crystal & symmetry & system & functional & remark & effective mass of electrons [mₑ] \\
\hline
Zn$_{2}$SnGeO$_{6}$ & R3 & (0001) plane strained biaxially by +2.25% & GLLB-SC & - & 0.25 \\
Ge$_{3}$Si$_{3}$N$_{8}$ & Pm & - & PBEsol & - & 0.38 \\
Ruddlesden-Popper Sr$_{2}$MnO$_{4}$ & - & - & PBE & doubtful & 0.38 \\
Al$_{4}$N$_{3}$F$_{3}$ & C2 & (001) plane strained biaxially by -2% & r2SCAN & - & 0.40 \\